## A15 Nb3Sn [#223], [001] axis strained uniaxially by -0.8%
HSE06 hybrid DFT results
theoretical band-gap energy: 0.0 eV
measured: unstrained Nb3Sn (A15, Pm-3n): band gap 0 eV (a metal, no gap)